Simulation summary

According to a thermal average over PBEsol's bands (fitted to HSE06's), trigonal BCPSi [P3m1] (carriers: electrons) has an electrons' conductivity mass on HSE06's bands of 0.358 mₑ.

At the Meep, on r2SCAN with the gap of HSE06 level, Pb4Zr3TiO12 [I4mm] shows a wire-grid extinction ratio at 248 nm of 13.5 dB and a wire-grid transmittance at 248 nm of 52 %.

At the r2SCAN+U level, rhombohedral Cu3ErFeO12Ti3 [R-3] shows a formation energy of -2.44 eV/atom.

According to r2SCAN, quasi-harmonic to first order, monoclinic O8Sn3Zr [P2/c] has a mean linear thermal expansion at 300 K by r2SCAN of 3.5 10⁻⁶/K, a mean linear thermal expansion from 300 to 1000 K by r2SCAN of 4.8 10⁻⁶/K, a mean Grüneisen parameter at 300 K by r2SCAN of 0.77 and a thermal pressure coefficient at 300 K by r2SCAN of 1.97 MPa/K.

At the r2SCAN, with independent particles level, C11b niobium disilicide shows a film's extinction coefficient k at 365 nm of 2.33 and a film's refractive index n at 365 nm of 3.69.

According to DFT-r2SCAN, hexagonal H2W [P63mc] has a calculated band gap of 0.00 eV.

At the DFT-r2SCAN level, tetragonal B4C2Ni4ScZr [P4mm] shows a shear modulus of 84 GPa and a Young's modulus of 224 GPa.

At the r2SCAN+U with the gap of HSE06, with independent particles level, tetragonal BiCu2O4 [I41/a] (gap: HSE06, wavelength: 193, period: 100, width: 30, height: 200) shows a film's refractive index n at 193 nm of 2.27 and a film's extinction coefficient k at 193 nm of 1.15.